DFT results

We ran r²SCAN on Sc3FeCo8 (R3m) and found that its ⟨V_Bader⟩(Sc) is 10.4 Å3, its ⟨V_Bader⟩(Fe) is 13.8 Å3 and its ⟨V_Bader⟩(Co) is 14.1 Å3. When C6H6ClCuNO3 (P-1) is calculated with r2SCAN+rVV10, the d_NN(N–Cu) is 2.00 angstrom, the d_NN(H–Cl) is 2.17 angstrom and the d_NN(Cu–Cl) is 2.33 angstrom. When Al10Rh2La (Cmcm) is calculated with r²SCAN, the per-atom electron population of the occupied La(5d) states is 2.6, the barycentre of the filled part of the La 5d band referenced to the Fermi energy is -3.02 eV, the per-atom electron population of the occupied La(4f) states is 0.2, the barycentre of the filled part of the La 4f band referenced to the Fermi energy is -1.95 eV, the per-atom electron population of the occupied Rh(4d) states is 8.5 and the barycentre of the filled part of the Rh 4d band referenced to the Fermi energy is -3.72 eV. When V3FeZn2O8 (R-3m) is calculated with r2SCAN+U, the stiffness coefficient c11 is 299 GPa, the stiffness coefficient c12 is 141 GPa, the stiffness coefficient c13 is 129 GPa, the stiffness coefficient c33 is 287 GPa, the stiffness coefficient c44 is 58.5 GPa and the stiffness coefficient c14 is 14.4 GPa. When Fe3(SO4)2(OH)5·2H2O (P1) is calculated with r2SCAN+U+rVV10, the B_0 is 49 GPa. We ran r²SCAN on PdAgF6 (P-1) and found that its stiffness coefficient c11 is 56.4 GPa, its stiffness coefficient c12 is 16.8 GPa, its stiffness coefficient c13 is 32.4 GPa, its stiffness coefficient c22 is 50.0 GPa, its stiffness coefficient c23 is 31.7 GPa and its stiffness coefficient c33 is 70.2 GPa. Experimentally, Cs2Li2B2P4O15 (triclinic) has a density of 3.223 g/cm³ (single crystal, X-ray density). When Cs2Li2B2P4O15 (P-1) is calculated with r²SCAN, the distance to the convex hull is 0.0 meV/atom, the atomisation energy per atom is 5.45 eV atom⁻¹ and the volumetric mass density is 3.21 g cm⁻³. When AlAuSc4C2 (P-6m2) is calculated with r²SCAN, the absorptive part of the interband relative permittivity at 3 eV is 9.4 and the absorptive part of the interband relative permittivity at 5 eV is 6.3. We ran r²SCAN on Ga3RhCa3 (C2/m) and found that its stiffness coefficient c11 is 66.1 GPa, its stiffness coefficient c12 is 46.0 GPa, its stiffness coefficient c13 is 23.8 GPa, its stiffness coefficient c22 is 70.1 GPa, its stiffness coefficient c23 is 39.8 GPa and its stiffness coefficient c33 is 109 GPa. We ran r2SCAN+rVV10 on PaY2Rb2Te6 (C2/m) and found that its distance to the convex hull is 8 meV/atom, its atomisation energy per atom is 4.41 eV atom⁻¹, its volumetric mass density is 5.09 g cm⁻³ and its formation energy with SOC is -1.478 eV atom⁻¹. We ran r²SCAN on Cu3ScY (Cmcm) and found that its absorption cross section per unit volume of a small sphere in water from 400 to 700 nm is 29 μm²/μm³ and its absorption cross section per unit volume of a small sphere in water from 700 to 1350 nm is 3.5 μm²/μm³. When VTiAs (Pnma) is calculated with r²SCAN, the CIELAB lightness is 78, the a* value is 1, the b* coordinate in CIELAB colour space is 1 and the C*_ab is 2. When UKCs2S4 (P2/m) is calculated with r2SCAN+rVV10, the effective electron mass in the b direction is 8.8 m0. We ran r²SCAN on Mo2CuYO8 (P1) and found that its B/G is 2.05, its compressional wave velocity is 5.43 km s⁻¹, its S-wave velocity V_S is 2.95 km s⁻¹, its average speed of sound is 3.29 km s⁻¹, its Θ_D is 420 K and its κ_L,min is 1.2 W m⁻¹ K⁻¹. We ran r²SCAN on ScAlSi (P-62m) and found that its EFG tensor eigenvalue V_zz for Sc is 0.19 ×10²¹ V/m², its (V_xx − V_yy)/V_zz at the Sc site is 0.87, its Sc quadrupolar coupling magnitude is 1.02 MHz, its frequency of the uppermost Sc NQR line is 0.201 MHz, its EFG tensor eigenvalue V_zz for Al is -0.51 ×10²¹ V/m² and its (V_xx − V_yy)/V_zz at the Al site is 0.10. We ran r2SCAN+rVV10 on SnAg2Se3 (Imm2) and found that its CIELAB lightness is 57, its a* value is 3, its b* coordinate in CIELAB colour space is 2 and its C*_ab is 4. We ran r²SCAN on Ta4SiC2As (P-6m2) and found that its EFG tensor eigenvalue V_zz for Si is -3.60 ×10²¹ V/m², its (V_xx − V_yy)/V_zz at the Si site is 0.00, its EFG tensor eigenvalue V_zz for C is 0.10 ×10²¹ V/m², its (V_xx − V_yy)/V_zz at the C site is 0.00, its EFG tensor eigenvalue V_zz for As is -1.04 ×10²¹ V/m² and its (V_xx − V_yy)/V_zz at the As site is 0.00. When ZnMnF4 (C2/c) is calculated with r2SCAN+U, the volume per atom is 12 Å³/atom. We ran r2SCAN+rVV10 on Pb4SeBr6 (Imm2) and found that its ⟨V_Bader⟩(Pb) is 25.4 Å3, its ⟨V_Bader⟩(Se) is 34.6 Å3 and its ⟨V_Bader⟩(Br) is 33.3 Å3. We ran r²SCAN on Rh3CuB2 (Ibam) and found that its optical dielectric constant (real part, 633 nm) is -3.4 and its ε″(633 nm) is 18. When Y2ZrGa9 (P4/mmm) is calculated with r²SCAN, the per-atom electron population of the occupied Y(4d) states is 2.5, the barycentre of the filled part of the Y 4d band referenced to the Fermi energy is -2.78 eV, the per-atom electron population of the occupied Zr(4d) states is 3.2, the barycentre of the filled part of the Zr 4d band referenced to the Fermi energy is -2.65 eV, the per-atom electron population of the occupied Ga(4s) states is 1.1 and the barycentre of the filled part of the Ga 4s band referenced to the Fermi energy is -6.27 eV. We ran r²SCAN on RhCa2F8 (C2/m) and found that its modulus of rigidity (G) is 26.6 GPa, its Young's modulus is 71.1 GPa, its Poisson's ratio (μ) is 0.34, its volumetric mass density is 3.77 g cm⁻³, its bulk modulus −V(∂P/∂V) is 71.4 GPa and its universal elastic anisotropy (A_U) is 5.5. When CoY2Ge (Amm2) is calculated with r²SCAN, the CIELAB lightness is 76, the a* value is -2, the b* coordinate in CIELAB colour space is 3 and the C*_ab is 4. When NiSrGe (C2/m) is calculated with r²SCAN, the absorption cross section per unit volume of a small sphere in water from 400 to 700 nm is 25 μm²/μm³ and the absorption cross section per unit volume of a small sphere in water from 700 to 1350 nm is 7.3 μm²/μm³. When GdHI2 (P63/mmc) is calculated with r2SCAN+rVV10 shifted to the HSE06 gap, the index of refraction at 589 nm for light polarized perpendicular to the c-axis is 2.33 and the index of refraction along c at a wavelength of 589 nm is 2.31. When AlNb3C2 (P63/mmc) is calculated with r²SCAN, the DOS at the Fermi level is 0.24 per eV per atom. We ran r2SCAN+U on RuCoO4 (P21/c) and found that its stiffness coefficient c44 is 147 GPa, its stiffness coefficient c55 is 94.9 GPa, its stiffness coefficient c66 is 157 GPa, its stiffness coefficient c15 is 40.2 GPa, its stiffness coefficient c25 is -22.2 GPa and its stiffness coefficient c35 is 4.4 GPa. When Sr3GeN (Pm-3m) is calculated with r2SCAN+rVV10, the mean Bader charge on strontium atoms is 1.34 e, the mean Bader charge on germanium atoms is -2.05 e and the mean Bader charge on nitrogen atoms is -1.97 e. When GaFeGd3S7 (P63) is calculated with r²SCAN, the saturation magnetization is 0.32 T. We ran HSE on SnAlLiO4 (Imma) and found that its calculated smallest valence-to-conduction band separation at the same k-point is 4.87 eV, its calculated energy gap including spin-orbit interaction is 4.87 eV and its calculated min. direct gap (incl. SOC) is 4.87 eV. When Ga5Ag (P4/mmm) is calculated with r²SCAN, the ΔE_f is 0.1 eV atom⁻¹. We ran r²SCAN on SnHfCaBaO6 (F-43m) and found that its electron DOS effective mass is 0.37 m0, its effective density of states in the conduction band at room temperature is 5.7e+18 cm⁻³, its gap to the next-higher conduction band is 0.36 eV, its hole eff. mass is 2.0 m0, its valence-band density-of-states effective mass is 6.1 m0 and its VB effective density of states at room temperature is 3.8e+20 cm⁻³.